DFT results

r2SCAN gives Cu_Si at the Σ3 (111)[1-10] STGB in fluorite-structured NiSi2 (one solute atom per 0.88 nm²) (remark: not checked against measurements) an E_seg at the most stable segregation site, relative to a substitutional site in bulk NiSi2 (negative if bound) of 1.57 eV.